Calculated properties

* ThOs2Ge2 (space group I4/mmm, no. 139): r2SCAN plasma frequency anisotropy ω_p,mid/ω_p,max along the principal axes 0.58, flat-surface absorptance averaged over the solar spectrum 53 %, luminous transmittance in daylight (10 nm film) 31 %, −ε′/ε″ (633 nm) 0.00, optical reflectivity at a wavelength of 633 nm 37 %, ΔR between polarizations at 633 nm 12 points
* HfAg3 (space group P4/nmm, no. 129): r²SCAN+D4 plasma frequency anisotropy ω_p,mid/ω_p,max along the principal axes 1, flat-surface absorptance averaged over the solar spectrum 31 %
* ScIr3B2 (space group P6/mmm, no. 191): r2SCAN plasma frequency anisotropy ω_p,mid/ω_p,max along the principal axes 1, flat-surface absorptance averaged over the solar spectrum 51 %, luminous transmittance in daylight (10 nm film) 27 %, −ε′/ε″ (633 nm) 0.00, optical reflectivity at a wavelength of 633 nm 46 %, ΔR between polarizations at 633 nm 6 points
* Sr4Cu3Si (space group P-6m2): r2SCAN plasma frequency anisotropy ω_p,mid/ω_p,max along the principal axes 1, flat-surface absorptance averaged over the solar spectrum 41 %, luminous transmittance in daylight (10 nm film) 50 %, −ε′/ε″ (633 nm) 0.79, optical reflectivity at a wavelength of 633 nm 58 %, ΔR between polarizations at 633 nm 7 points
* In5Te3 (space group Cmcm, no. 63): r²SCAN+rVV10 plasma frequency anisotropy ω_p,mid/ω_p,max along the principal axes 0.59, flat-surface absorptance averaged over the solar spectrum 42 %, luminous transmittance in daylight (10 nm film) 13 %, −ε′/ε″ (633 nm) 0.00, optical reflectivity at a wavelength of 633 nm 59 %, ΔR between polarizations at 633 nm 9 points
* Fe6Ga (space group R-3m, no. 166): r2SCAN plasma frequency anisotropy ω_p,mid/ω_p,max along the principal axes 1, flat-surface absorptance averaged over the solar spectrum 38 %, luminous transmittance in daylight (10 nm film) 26 %, −ε′/ε″ (300 nm) 0.607, optical reflectivity at a wavelength of 300 nm 59 %, ΔR between polarizations at 300 nm 2 points
* hexagonal MnPtGa (space group P63/mmc): r2SCAN plasma frequency anisotropy ω_p,mid/ω_p,max along the principal axes 0.94, flat-surface absorptance averaged over the solar spectrum 37 %, luminous transmittance in daylight (10 nm film) 30 %, −ε′/ε″ (633 nm) 0.16, optical reflectivity at a wavelength of 633 nm 51 %, ΔR between polarizations at 633 nm 10 points
* Sr5In2Bi6 (space group Pbam, no. 55): r²SCAN+rVV10 plasma frequency anisotropy ω_p,mid/ω_p,max along the principal axes 0.97, flat-surface absorptance averaged over the solar spectrum 61 %, luminous transmittance in daylight (10 nm film) 30 %, −ε′/ε″ (1550 nm) 0.00, optical reflectivity at a wavelength of 1550 nm 30 %, ΔR between polarizations at 1550 nm 8 points
* B20 MnSi: r2SCAN plasma frequency anisotropy ω_p,mid/ω_p,max along the principal axes 1, flat-surface absorptance averaged over the solar spectrum 50 %, luminous transmittance in daylight (10 nm film) 23 %, −ε′/ε″ (633 nm) 0.00, optical reflectivity at a wavelength of 633 nm 46 %, ΔR between polarizations at 633 nm 0 points
* La2Cu2Sn (space group Cmmm): r2SCAN plasma frequency anisotropy ω_p,mid/ω_p,max along the principal axes 0.66, flat-surface absorptance averaged over the solar spectrum 43 %, luminous transmittance in daylight (10 nm film) 28 %, −ε′/ε″ (800 nm) 0.17, optical reflectivity at a wavelength of 800 nm 54 %, ΔR between polarizations at 800 nm 4 points
* La5IrIn2 (space group Pbam, no. 55): r2SCAN plasma frequency anisotropy ω_p,mid/ω_p,max along the principal axes 0.96, flat-surface absorptance averaged over the solar spectrum 43 %, luminous transmittance in daylight (10 nm film) 29 %, −ε′/ε″ (532 nm) 0.296, optical reflectivity at a wavelength of 532 nm 54 %, ΔR between polarizations at 532 nm 11 points
* Y5Se5S2 (space group C2/m, no. 12): r²SCAN+rVV10 plasma frequency anisotropy ω_p,mid/ω_p,max along the principal axes 0.52, flat-surface absorptance averaged over the solar spectrum 77 %, luminous transmittance in daylight (10 nm film) 86 %, −ε′/ε″ (633 nm) 0.00, optical reflectivity at a wavelength of 633 nm 16 %, ΔR between polarizations at 633 nm 6 points
* Pb3Sn (space group P-4m2, no. 115): r²SCAN+rVV10 plasma frequency anisotropy ω_p,mid/ω_p,max along the principal axes 1, flat-surface absorptance averaged over the solar spectrum 52 %, luminous transmittance in daylight (10 nm film) 31 %, −ε′/ε″ (1550 nm) 0.00, optical reflectivity at a wavelength of 1550 nm 56 %, ΔR between polarizations at 1550 nm 1 points
* ordered IrSn0.5Si0.5 (space group Pmmn, no. 59): r2SCAN plasma frequency anisotropy ω_p,mid/ω_p,max along the principal axes 0.93, flat-surface absorptance averaged over the solar spectrum 45 %, luminous transmittance in daylight (10 nm film) 30 %, −ε′/ε″ (633 nm) 0.07, optical reflectivity at a wavelength of 633 nm 53 %, ΔR between polarizations at 633 nm 28 points
* Li2IrIn (space group F-43m, no. 216): r2SCAN plasma frequency anisotropy ω_p,mid/ω_p,max along the principal axes 1, flat-surface absorptance averaged over the solar spectrum 31 %, luminous transmittance in daylight (10 nm film) 32 %, −ε′/ε″ (350 nm) 0.47, optical reflectivity at a wavelength of 350 nm 49 %, ΔR between polarizations at 350 nm 0 points
* γ-MoC (space group P-6m2): r2SCAN plasma frequency anisotropy ω_p,mid/ω_p,max along the principal axes 1, flat-surface absorptance averaged over the solar spectrum 52 %, luminous transmittance in daylight (200 nm film) 0.00 %, −ε′/ε″ (555 nm) 0.00, optical reflectivity at a wavelength of 555 nm 49 %, ΔR between polarizations at 555 nm 6 points
* Tm2Au2Sn (space group P42/mnm, no. 136): r2SCAN plasma frequency anisotropy ω_p,mid/ω_p,max along the principal axes 0.70, flat-surface absorptance averaged over the solar spectrum 37 %, luminous transmittance in daylight (10 nm film) 19 %, −ε′/ε″ (633 nm) 0.00, optical reflectivity at a wavelength of 633 nm 59 %, ΔR between polarizations at 633 nm 11 points
* Nb6RhPd (space group P4/mmm, no. 123): r2SCAN plasma frequency anisotropy ω_p,mid/ω_p,max along the principal axes 1, flat-surface absorptance averaged over the solar spectrum 30 %, luminous transmittance in daylight (10 nm film) 9 %, −ε′/ε″ (633 nm) 0.37, optical reflectivity at a wavelength of 633 nm 74 %, ΔR between polarizations at 633 nm 0 points
* B2 FeCo (space group Pm-3m, no. 221): r2SCAN plasma frequency anisotropy ω_p,mid/ω_p,max along the principal axes 1, flat-surface absorptance averaged over the solar spectrum 38 %, luminous transmittance in daylight (10 nm film) 26 %, −ε′/ε″ (633 nm) 0.02, optical reflectivity at a wavelength of 633 nm 53 %, ΔR between polarizations at 633 nm 0 points
* Bi4AsSe7 (space group P-3m1, no. 164): r2SCAN plasma frequency anisotropy ω_p,mid/ω_p,max along the principal axes 1, flat-surface absorptance averaged over the solar spectrum 46 %, luminous transmittance in daylight (10 nm film) 10 %, −ε′/ε″ (633 nm) 0.00, optical reflectivity at a wavelength of 633 nm 55 %, ΔR between polarizations at 633 nm 6 points
* La4InSb2 (space group I-42d): r²SCAN+rVV10 plasma frequency anisotropy ω_p,mid/ω_p,max along the principal axes 0.94, flat-surface absorptance averaged over the solar spectrum 54 %, luminous transmittance in daylight (10 nm film) 35 %, −ε′/ε″ (633 nm) 0.00, optical reflectivity at a wavelength of 633 nm 39 %, ΔR between polarizations at 633 nm 2 points
* LaMnSi (space group P4/nmm, no. 129): r2SCAN plasma frequency anisotropy ω_p,mid/ω_p,max along the principal axes 1, flat-surface absorptance averaged over the solar spectrum 51 %, luminous transmittance in daylight (10 nm film) 25 %, −ε′/ε″ (633 nm) 0.00, optical reflectivity at a wavelength of 633 nm 48 %, ΔR between polarizations at 633 nm 5 points
* TiTa3 (space group Fm-3m, no. 225): r2SCAN plasma frequency anisotropy ω_p,mid/ω_p,max along the principal axes 1, flat-surface absorptance averaged over the solar spectrum 35 %, luminous transmittance in daylight (200 nm film) 0.00 %, −ε′/ε″ (555 nm) 0.00, optical reflectivity at a wavelength of 555 nm 38 %, ΔR between polarizations at 555 nm 0 points
* Ir3Pt (space group R-3m): r2SCAN plasma frequency anisotropy ω_p,mid/ω_p,max along the principal axes 1, flat-surface absorptance averaged over the solar spectrum 19 %, luminous transmittance in daylight (10 nm film) 11 %, −ε′/ε″ (633 nm) 0.75, optical reflectivity at a wavelength of 633 nm 76 %, ΔR between polarizations at 633 nm 2 points